Simulation summary

dried a-SiO$_{2}$ slab with a free OH coverage of 1.4 nm⁻² and strained Si exposed at the surface, C atom (in C7H6O; bonded to H and 2 C; one of 5 alike) of reacted benzaldehyde (inserted into a surface Si-O bond), surface concentration Γ = 0.69 nm⁻² / HSE06 ΔSCF on r²SCAN+rVV10 geometries (remark: its lab check passed, but had no case like this; one small patch, and a learned potential made the glass; the surface is metastable, as it has a lower form; other products may be lower) / C 1s XPS peak position on a binding-energy scale zeroed at the adsorbate-free surface's vacuum level and calibrated with one measured line: 289.80 eV
a-InGaZnO$_{4}$ (low density, 5.53 g/cc), Ga atom (neighbours O at 1.80, 1.82 and 1.95 Å; H at 1.59 Å; nearest metal Zn at 3.00 Å; 1.59 Å from the defect) at an O vacancy holding one H (charge -1; as H on metal; the missing O was bonded to 1 Ga and 2 Zn; nearest metals Ga at 1.8 Å, Zn at 2.1 Å, Zn at 2.6 Å, In at 2.9 Å and Ga at 3.1 Å) / HSE06 on r²SCAN geometries (remark: such values missed their lab check; a learned potential made the glass; the structure isn't a minimum in HSE06; it may ionize in a larger cell; metals trap two of the electrons, and in HSE06 such forms are almost never as stable as charge +1; includes a lasting rearrangement of the glass) / quadrupole interaction constant C_Q of the ⁷¹Ga nucleus: 18.0 MHz / quadrupolar asymmetry parameter η$_{Q}$: 0.26
amorphous In-Ga-Zn-O (In:Ga:Zn = 2:3:1), O atom (neighbours Ga at 1.85 Å (which has 4 O), Zn at 1.98 Å (5 O), In at 2.07 Å (4 O)), quenched, defect-free, sample ID 2 / HSE06 ΔSCF on r²SCAN geometries (remark: not checked against measurements; a learned potential made the glass) / XPS chemical shift ΔE$_{b}$ of the O 1s level relative to its mean in the defect-free film: 0.65 eV
HZO [Pc, #7], C$_\text{O}$–C$_\text{O}$ pair, polar orthorhombic phase, Hf and Zr in alternate (001) planes, charge 0, on the O site with 2 Hf at 2.12 to 2.24 Å and 2 Zr at 2.15 to 2.26 Å and the O site with 2 Hf at 2.13 to 2.25 Å and 2 Zr at 2.13 to 2.26 Å, atom: C with 1 C at 1.36 Å, 2 Zr at 2.19 to 2.23 Å and 2 Hf at 2.45 to 2.82 Å, part of the defect / HSE06 ΔSCF on r²SCAN geometries (remark: such values missed their lab check) / C 1s core-level binding energy shift relative to substitutional C on the O site in charge state -2: 3.29 eV
HCOOH* dissociation to COOH* + H* on CO/Rh(111) with 9.9 CO species/nm², slab area 1.01 × 10⁻¹⁴ cm² per cell / harmonic transition-state theory on optB88-vdW//rev-vdW-DF2 (remark: the same calculation in rev-vdW-DF2 missed its lab check on clean surfaces' barriers) / log10 of the forward rate coefficient in s⁻¹ at 200 °C: -0.4 / log10 of the forward rate coefficient in s⁻¹ at 300 °C: 1.8 / log10 of the forward rate coefficient in s⁻¹ at 400 °C: 3.3 / base-10 logarithm of the per-site reverse rate constant in s⁻¹ at 300 °C and unit coverages: 5.5 / log10 γ (reaction probability per gas-phase collision with the surface, no blocking by the layer, 300 °C): -7.1
gaseous SiH2ClSiCl3 / ωB97X-D3(BJ) / μ$_{tot}$: 1.32 D
PZT 50/50 [R3m, #160], Al$_\text{i}$ center / DFT (r2SCAN) / minimum Al–O interatomic distance in charge state +3: 1.82 Å / minimum Al–O interatomic distance in charge state +1: 1.84 Å
cubic calcium fluoride, Ge$_\text{Ca}$ center / DD-RSH-CAM (remark: the host's gap may be too wide) / (-3/-4) CTL above the VBM: 12.01 eV / (-3/-4) CTL below the CBM: 1.33 eV
[HfF(H$_{2}$O)$_{7}$]³⁺(aq), triangular dodecahedral, 2S+1 = 1 / B3LYP-D4/C-PCM with 12 explicit outer waters / mean distance from hafnium to the coordinated fluorine atoms: 1.996 Å / average Hf–OH₂ bond length: 2.249 Å / number of solute–H···OH₂ hydrogen bonds to the outer waters: 12 / number of hydrogen bonds donated to the solute by outer-shell water molecules: 1
SiF$_{2}$ adsorbed on the clean NiSi(010) surface, indexed in the Pnma setting with b shortest, coverage 0.89 per nm², reacted: split into SiF (on Ni and Si) and F (on Si), 1 Si-F bond opened / vdW-DF2 (remark: not checked against measurements; the thin slab distorts; the surface is metastable, as it has a lower form; other products may be lower) / energy of reactive adsorption from the gas phase, negative for exothermic adsorption: -1.70 eV
the transition state of the gas-phase ligand exchange HfF4 + Si2H6 → HfHF3 + SiH3SiH2F, singlet path / ωB97X-D3(BJ) / Hf···F separation in the bond undergoing cleavage: 2.15 Å / breaking-bond Hf-F MBO: 0.40 / Si···H separation in the bond undergoing cleavage: 1.72 Å / breaking-bond Si-H MBO: 0.48 / interatomic distance R(Hf-H) of the incipient bond: 1.99 Å / BO_Mayer(Hf–H) of the forming bond: 0.43
the (10-11)[1-210] symmetric tilt grain boundary in hcp Zr / RPBE (remark: the same calculation in r2SCAN missed its lab check; sensitive to the k-points) / grain boundary formation energy: 0.106 J/m2
gas-phase dissociative electron attachment e⁻ + CoCp(OH2) → Co(OH2) + Cp⁻ / B2GP-PLYP-D3(BJ)//ωB97X-D3(BJ) (remark: not checked against measurements) / thermochemical threshold at 0 K: 1.77 eV
polar orthorhombic (Pca21) Hf0.5Zr0.5O2 with Gd on 6.25% of the cation sites, Sc on 6.25% of the cation sites and compensating vacancies on 3.12% of the O sites, stress-free, one quasi-random Hf14Zr14Gd2Sc2O62 cell, single domain, axis 1 the long one and 3 along the polarization as counted from fluorite / DFT (LDA) (remark: not checked against measurements; the polar phase is strongly distorted) / piezoelectric coefficient e$_{31}$: 1.89 C m⁻² / piezoelectric coefficient e$_{32}$: -0.02 C m⁻² / piezoelectric coefficient e$_{15}$: 0.40 C m⁻² / piezoelectric coefficient e$_{24}$: 1.13 C m⁻²
the reaction Si2H6* → SiH3SiH2* + H* on Mo(110) precovered with 1.7 (CH3)3CN per nm², 1.75 nm² cell / RPBE//rev-vdW-DF2 (remark: an adsorbed state may be short-lived; only a state on top of the layer, and a chemisorbed one may have been missed; it may split as it lands; the saddle is mainly another motion than the bond's breaking; the reactant is unbound in this method, so this means little) / transition-state energy relative to the adsorbed reactant: 0.38 eV
B in place of one Mo atom 0.1 Å below the Mo/Si-terminated tetragonal MoSi2(110) surface, B relaxes off the site / BEEF-vdW on rescaled rev-vdW-DF2 geometries (remark: the same calculation in rev-vdW-DF2 missed its lab check on pure metals) / formation energy of substitutional B at the Mo site relative to BH$_{3}$(g) − 3/2 H$_{2}$(g) and Mo(s): 1.62 eV
unsupported 8-cation-layer (001) slab cleaved from ferroelectric o-HfO$_{2}$ (Pca21), P along [001], double-sided H$_{2}$O adsorption (2 per face) with 1 H⁺ removed at P+ and re-adsorbed at P−, all per 26 Å² cell / r²SCAN+rVV10 (remark: not checked against measurements) / surface stress component parallel to the 5.01 Å lattice vector (positive = tensile): 0.01 N/m / surface stress component perpendicular to the 5.01 Å axis (positive in tension): -1.38 N/m / magnitude of the surface shear stress along the 5.01 Å cell edge: 0.42 N/m
reaction Mo((CH3)3CNH)((CH3)3CN)(NH2)* → Mo((CH3)3CNH)((CH3)3CN)(NH)* + H* on Mo/N-terminated β-Mo2N(001) / harmonic transition-state theory on r²SCAN+rVV10//rev-vdW-DF2 (remark: the same calculation in rev-vdW-DF2 missed its lab check on barriers; the program warned about an electronic state) / log10 of the forward rate coefficient in s⁻¹ at 200 °C: 2.4 / log10 of the forward rate coefficient in s⁻¹ at 300 °C: 4.5 / log10 of the forward rate coefficient in s⁻¹ at 400 °C: 5.9
the reaction AlFI2* → AlFI* + I* on Al-terminated Al3Ta(110) / rev-vdW-DF2 (remark: this method puts whole depositions too far uphill) / ΔE of reaction with adsorbates at infinite separation: 0.48 eV
W [Im-3m], Ni on W's site at the 1/2⟨111⟩ screw dislocation, Burgers vector 1/2⟨111⟩, line along ⟨111⟩, one defect per 8.2 Å of line / DFT (PBEsol) / distance between Ni and its closest neighboring atom at the core: 2.59 Å / Loewdin partial charge of the nickel atom at the dislocation core: 0.45 e / distance of the lowest-energy site from the dislocation core centre: 1.6 Å / excess Voronoi volume of its most stable site in the clean dislocation core: 3.4 %
4H-silicon carbide [P6$_{3}$mc, #186], Mo$_\text{i}$ center, ground-state configuration in each charge state / hybrid DFT (HSE06) (remark: not checked against measurements) / minimum eigenvalue of the elastic dipole tensor P(q = +1), electron chemical potential at the VBM (positive for a defect that expands the host): 10.7 eV / intermediate principal value of the elastic dipole tensor (positive = expansive) for charge state +1, Fermi level at the VBM: 25.9 eV / elastic dipole tensor, max. principal value (q = +1, E$_{F}$ at VBM, > 0 for expansion): 25.9 eV
a-Al$_{2}$O$_{3}$ slab with 7.2 surface OH per nm², reaction Mo(CO)6 → Mo(CO)5* + CO at a full inhibitor layer of hexafluoroacetylacetone (enol) (bound by Hhfac + OH* → C5HO2F6* + H2O; 2.7 per nm²), less one molecule per cell,, 1.11 nm² of surface per supercell / rev-vdW-DF2//r²SCAN+rVV10 (remark: not checked against measurements; one patch of a glass that a learned potential made; the slab has a lower form) / E(adsorbed products) − E(separated reactants): 1.48 eV / reaction energy including product desorption, relative to the separated reactants: 1.21 eV
orthorhombic antipolar ZrO$_{2}$ (space group No. 61, Pbca) containing chromium on 6.25% of its cation sites and charge-balancing oxygen vacancies on 1.56% of its O sites, cell and ions relaxed to zero stress, single Zr$_{30}$Cr$_{2}$O$_{63}$ SQS cell / r²SCAN+rVV10 (remark: not checked against measurements) / shortest axis of the pseudocubic unit cell: 5.030 Å / length of the middle pseudocubic axis: 5.068 Å / long-axis lattice parameter of the pseudocubic cell: 5.234 Å
amorphous oxide of In and Ga in the atomic ratio 2:1, In atom (bonded to 6 O at 2.10 to 2.39 Å), quenched, defect-free, sample ID 1 / DFT (r2SCAN) (remark: such values missed their lab check, which had only other elements; a learned potential made the glass) / nuclear quadrupole interaction constant C_Q(¹¹⁵In): -144 MHz / quadrupolar asymmetry parameter η$_{Q}$: 0.48